First-principles data

When a Ge_{La}-Va_{O} pair in hexagonal lanthanum oxide (P-3m1) (-1 charge state, on the oxygen site with 4 lanthanum neighbors between 2.37 and 2.45 Å) is calculated with r2SCAN, the net atomic charge from Bader analysis for one O atom 2.5 Å from the center of the defect is -1.39 e, the net atomic charge from Bader analysis for one La atom 2.8 Å from the center of the defect is 1.99 e, the net atomic charge from Bader analysis for one O atom 2.8 Å from the center of the defect is -1.36 e, the net atomic charge from Bader analysis for one O atom 3.1 Å from the center of the defect is -1.41 e, the net atomic charge from Bader analysis for one La atom 3.1 Å from the center of the defect is 2.05 e and the net atomic charge from Bader analysis for one La atom 3.2 Å from the center of the defect is 2.01 e.
We ran r2SCAN+rVV10 on the band of the O-H stretch of weakly hydrogen-bonded OH bonded to Si (3 modes per cell) at the reacting site before the step Mg-O-H* + HfCl4 → Mg-O-HfCl3* + HCl (earlier: MgCp2 binds at O-H and loses Cp as CpH, then H2O replaces the grafted group's Cp with OH, releasing CpH) on hydroxylated α-cristobalite SiO2(101) (single silanols, 4.9 OH/nm²) (cell covering 1.6 square nanometres) (remark: not checked against measurements; other bonds also changed, which the equation doesn't show) and found that its IR intensity per cell from the dynamic dipole normal to the surface is 27 km/mol.
We ran ωB97X-D3(BJ) on the precursor complex in the gas-phase ligand metathesis of TiH3I with BH3 giving TiH4 and BH2I (singlet state) and found that its Mayer bond order for the additional inter-reactant H-B bond is 0.67 and its net charge of the first reactant fragment from Hirshfeld population analysis is 0.09 e.
We ran rev-vdW-DF2 on the reaction 2 Al(CH3)3(g) + WO2Cl2(g) → W(s) + 2 AlCl(g) + 2 CO(g) + 3 H2(g) + 4 CH3(g) (remark: this method missed its lab check, putting depositions too far uphill) and found that its reaction energy without zero-point or thermal corrections is 12.89 eV, its reaction free energy at 200 °C with each gas at 1 bar is 6.96 eV, its reaction free energy at 300 °C with each gas at 1 bar is 5.93 eV and its reaction free energy at 400 °C with each gas at 1 bar is 4.90 eV.
When C on O's site next to a vacancy of O in monoclinic HfO2 (P21/c) (on the O site with 4 Hf neighbours at a mean 2.20 Å and the O site with 3 Hf neighbours at a mean 2.08 Å, net spin 0 μB at charge 0 and 1 μB at charge -1) is calculated with HISS (remark: such values missed their lab check), the energy released on relaxing charge state 0 from the equilibrium geometry of charge state -1 to its own is 1.16 eV, the Huang–Rhys factor on the q = 0 potential energy surface, starting from the q = -1 structure is 38, the ħω_eff, charge state q = 0, along the 0/-1 configuration coordinate is 26 meV, the energy released on relaxing charge state -1 from the equilibrium geometry of charge state 0 to its own is 1.10 eV, the Huang–Rhys factor on the q = -1 potential energy surface, starting from the q = 0 structure is 36 and the ħω_eff, charge state q = -1, along the 0/-1 configuration coordinate is 25 meV.
We ran HSE06 on near-interface Hf_Si in the HfO2/Si(001) system (2.7 Å into the Si from interface 2, the lower (001) face of Si against HfO2, at a site bonded to 4 Si) (remark: one site in one model; one charge is only metastable; not converged with the cell's size) and found that its defect level for the vertical transition from charge +1 to 0, measured from the silicon valence band edge is 0.24 eV, its lattice relaxation energy following the vertical +1 → 0 transition is 0.31 eV and its ΔQ = (Σ mi ΔR_i²)^½ between charge states +1 and 0 is 4.9 amu^½ Å.
We ran r2SCAN on an O atom (bonded to 2 In and 2 Zn; to 1 In and 3 Zn without the defect; 3.74 Å from the defect) at an O vacancy (charge +2; the missing O was bonded to 1 Ga and 3 Zn; nearest metals Zn at 2.3 Å, Zn at 2.4 Å, Zn at 2.6 Å, Ga at 3.0 Å and Zn at 3.4 Å) in a-In–Ga–Zn–O with cation ratio In:Ga:Zn = 2:1:3 (remark: such values missed their lab check; a learned potential made the glass) and found that its ¹⁷O quadrupole coupling C_Q (eQV_zz/h) is 2.29 MHz and its asymmetry ηQ of the quadrupole coupling tensor is 0.82.
We ran r2SCAN+rVV10 on Pca2₁ Hf0.5Zr0.5O2 with 6.25% Sn on the cation sites (film constrained in plane to the (001) net of the polar phase, biaxially strained by +2%, own lowest-energy orientation, alloy modeled by one Hf15Zr15Sn2O64 SQS) and found that its effective coordination number of oxygen is 3.3 and its mean bond length at O sites is 2.140 Å.
We ran rev-vdW-DF2 on an ordered monolayer of C6H6O (R-OH → RO* + H*, R = phenyl, H* on a surface anion) on unpassivated (10-10) face of wurtzite ZnO (Γ = 2.98 molecules nm⁻², 1/cell) (remark: this kind of calculation missed its lab check; such tilts were far too large) and found that its cant angle of the chains from the surface normal is 66 degrees.
When the reaction Ni(CH3NC(CH3)NCH2)(Me-amd)* → Ni(Me-amd)* + CH3NC(CH3)NCH2* on Al-terminated Ni2Al3(10-11) (Me-amd: N,N'-dimethylacetamidinate) is calculated with optB88-vdW//rev-vdW-DF2 (remark: the same calculation in rev-vdW-DF2 missed its lab check), the energy barrier for the surface reaction from the adsorbed initial state is 0.89 eV.
We ran r2SCAN+rVV10 on silver cluster (n = 6) on a bare RuAl(110) substrate (lowest-energy isomer identified, without surface reaction) (remark: this method missed its lab check; a larger cell may hold a lower, longer shape; the program warned about an electronic state; the slab's magnetism may be an artefact) and found that its cluster binding energy per atom vs. separated adatoms on the surface (positive = bound) is 0.34 eV, its energy required to detach a single atom from the cluster onto the bare surface as an isolated adatom is 0.52 eV, its E/atom above the bulk metal is 0.05 eV, its E_bind per atom, free-atom reference (positive = stable) is 3.12 eV, its dissociation energy into adsorbed 4-atom and 2-atom clusters is 0.70 eV and its dissociation energy into adsorbed 3-atom and 3-atom clusters is 0.83 eV.
We ran PBEsol ΔSCF on r2SCAN+rVV10 geometries on a surface Al atom (bonded to 4 O, and to F of the adsorbate; 1.1 Å below the adsorbate-free surface's top heavy atom) beside reacted WF6 (split into F5W (on Al and O) and F (on Al)) on bare amorphous Al2O3 (coverage 0.90 per nm²) (remark: its lab check passed, but had no case like this; one small patch, and a learned potential made the glass; other products may be lower) and found that its XPS chemical shift of Al 2p3/2 from the substrate component is 0.45 eV.
When an added sulfur atom in amorphous Ta2N (averaged over supercells, no ZPE correction) is calculated with r2SCAN (remark: not checked against measurements; a most stable site has a host atom moved to another place, and a lower one may have been missed; a learned potential made the glass), the solution energy per atom at the most stable site relative to triplet S2 gas is -2.85 eV.
When Rh on Al's site in Ga7AlAs8 (F-43m) (an ordered alloy) is calculated with r2SCAN (remark: this charge state isn't settled), the shortest Rh–As separation, defect charge 0 is 2.37 Å, the distance of the Rh atom from the lattice site, charge 0 is 0.10 Å, the shortest Rh–As separation, defect charge -1 is 2.36 Å and the distance of the Rh atom from the lattice site, charge -1 is 0.09 Å.
We ran PW6B95-D3(BJ)//ωB97X-D3(BJ) on the gas-phase protolysis MoHCp2I + HI → MoCp2I2 + H2 (remark: the same calculation in ωB97M-V missed its lab check on activation energies) and found that its enthalpy of activation at 298 K (singlet pathway, from separated reactants) is 81.3 kJ/mol.
When an O vacancy capturing one H in amorphous In-Al-O (In:Al = 2:1) (averaged over sites) is calculated with HSE06 (relaxed in HSE06) + transition-state theory with r2SCAN prefactors (remark: a learned potential made the glass; not checked against measurements; in r2SCAN it would probably ionise first at some sites), the log10(k/s⁻¹) of the lowest-barrier metal-to-metal H hop at 100 °C, q = +1 is -2.8, the log10(k/s⁻¹) of the lowest-barrier metal-to-metal H hop at 250 °C, q = +1 is 1.8 and the log10(k/s⁻¹) of the lowest-barrier metal-to-metal H hop at 400 °C, q = +1 is 4.3.